First-principles data

Task: estimate the r2SCANh result for Li5PO5 (space group No. 12).
Answer: computed VBM–CBM gap 5.3 eV